Calculated properties

CaIn2As2 (R-3m), at 600 K by r2SCAN+rVV10 → frequency at 50% cumulative lattice thermal conductivity for 100 nm grains 53 cm^-1, frequency at 90% cumulative lattice thermal conductivity for 100 nm grains 142 cm^-1
half-Heusler BiRhTi, electrons in the conduction band by r2SCAN with spin–orbit coupling (remark: The undoped crystal's own electrons and holes change the coefficient by 10 μV/K or more up to 10¹⁸ per cm³ at 600 K and up to 10¹⁹ at 900 K, and the second set's often at heavier doping and lower temperature too. Those values, of which some even have their sign reversed, hang on the gap, and on giving electrons and holes the same relaxation time) → thermopower S with 1e+18 carriers/cm³ at 900 K 166 μV/K, thermopower S with 1e+19 carriers/cm³ at 900 K -390 μV/K, thermopower S with 1e+20 carriers/cm³ at 900 K -485 μV/K, thermopower S with 1e+21 carriers/cm³ at 900 K -296 μV/K